{"compound": "CuAl2-type iron distannide", "system": "Nb_Fe defect, 12.5% Nb-doped", "method": "r2SCAN+rVV10", "remark": "not the ground state", "density of states N(E) averaged over approximately EF ± 0.4 eV [states/eV per atom]": 0.522, "spin polarisation near the Fermi level [%]": -20.45, "total magnetic moment per cell [μ_B]": 14.61, "largest local spin magnetic moment μ_spin [μ_B]": 2.568}
{"compound": "S3 Sc4", "space_group": "Cmmm", "system": "neutral Va_Sc defect (4-fold site), Sc-rich limit, 28-atom supercell", "method": "r2SCAN", "defect formation enthalpy ΔHf [eV]": 1.7}
{"compound": "rutile SnO2", "space_group": "P42/mnm", "system": "Rh substituting for Sn, 1 in 16", "method": "LDA", "remark": "doubtful", "theoretical widest gap in the density of states around EF [eV]": 0.383, "experiment": "undoped SnO2 (rutile, P42/mnm): band gap 3.6 eV (single crystal)"}
{"compound": "Ga1 Pt1 Zr1", "space_group": "P63/mmc", "system": "neutral Va_Pt defect, 36 atoms per supercell", "method": "r2SCAN", "average outward displacement of the defect's nearest neighbors [angstrom]": -0.001, "largest displacement of a host atom [angstrom]": 0.271}
{"compound": "As1 Nb1 P1 Ta1", "space_group": "Pc", "system": "Zr_Ta defect (site 1 of 2), 1 in every 8 substituted", "method": "r2SCAN+rVV10", "remark": "doubtful", "substitution energy [eV]": -0.8}
{"compound": "Pd4 Zr3", "space_group": "R-3", "system": "Li_Pd defect (site 2 of 3), 1 in every 16 substituted", "method": "r2SCAN", "substitution energy [eV]": 1.1}
{"compound": "Pd3 Ti1", "space_group": "I4/mmm", "method": "r2SCAN+rVV10", "density of states N(E) averaged over approximately EF ± 0.2 eV [states/eV per atom]": 0.462, "average vF [10⁵ m/s]": 3.877}
{"compound": "MgZrCo", "space_group": "Cmcm", "system": "neutral Zr vacancy, 36-atom cell", "method": "HSE06", "density of states N(E) averaged over approximately EF ± 0.4 eV [states/eV per atom]": 0.466, "spin polarisation near the Fermi level [%]": -0.52, "largest local spin magnetic moment μ_spin [μ_B]": 1.747}